Simulation summary

BaGe2Mg2O7 (No. 63) was studied in r2SCAN, Reuss's bound at 300 K, where its r2SCAN-calculated K_Reuss at 300 K equals 78.3 GPa.
Tl2Ba3I8 (C2) was studied in r2SCAN+rVV10, where its ΔE vs. competing phases equals 34 meV/atom.